Calculated properties

## orthorhombic Co₇Ni₅ [Pmm2, orthorhombic]
DFT-HSE06 results
remark: doubtful: the cell isn't fully relaxed
DOS within ~0.4 eV of E_F: 0.345 states/eV per atom
near-E_F spin polarization: -33.83 %
largest atomic spin magnetic moment: 2.240 μB

## cubic Al₂CMo₃ [P4₁32, cubic], under uniaxial strain of -0.8% in the [111] direction
DFT-PBEsol results
DOS within ~0.4 eV of E_F: 0.656 states/eV per atom
strain energy E_s: 0.695 meV atom⁻¹
stress along the uniaxial loading direction (positive for tension): -2.203 GPa

## tetragonal CoIr₂W [I4/mmm, tetragonal], ↑↓↑↓ spin order
DFT (LDA) results
DOS within ~0.4 eV of E_F: 1.049 states/eV per atom
largest atomic spin magnetic moment: 0.007 μB
energy relative to the state initialized with parallel spins: 24.40 meV per Co atom

## tetragonal LaMnRuSi₂ [I4̄m2, tetragonal]
DFT-r2SCAN results
DOS within ~0.4 eV of E_F: 0.381 states/eV per atom
near-E_F spin polarization: 18.96 %
largest atomic spin magnetic moment: 3.223 μB

## hexagonal La₃Sb₅Ti [P6₃/mcm, hexagonal]
DFT-r2SCAN results
remark: doubtful
DOS within ~0.4 eV of E_F: 0.379 states/eV per atom

## monoclinic Al₂CoCu₆Rh₃ [Cm, monoclinic]
DFT-r2SCAN results
DOS within ~0.4 eV of E_F: 0.433 states/eV per atom
near-E_F spin polarization: -18.46 %
largest atomic spin magnetic moment: 2.152 μB

## tetragonal As₂Nb₃ [P4/m, tetragonal]
optB88-vdW+SOC results
DOS within ~0.4 eV of E_F: 0.595 states/eV per atom

## orthorhombic RuSi₂ [Immm, orthorhombic]
vdW-DF-C09 results
DOS within ~0.4 eV of E_F: 0.228 states/eV per atom